DFT results

| Formula | Space group | Functional | Remark | Bulk ballistic conductance per unit area along [010] at 300 K [×10¹⁵ S/m²] |
|---|---|---|---|---|
| orthorhombic iridium monosilicide | No. 62 | PBEsol on rescaled r2SCAN geometries | not checked against measurements | 0.693 |